1. cubic gold dialuminide (AuAl2) (Fm-3m): r²SCAN (remark: not checked against measurements) bulk ballistic conductance per area at 300 K (along [1-10]) 0.712 ×10¹⁵ S/m²
2. trigonal Cu2Al3 (P-3m1): r²SCAN (remark: not checked against measurements) bulk ballistic conductance per area at 300 K (along [2-1-10]) 0.547 ×10¹⁵ S/m²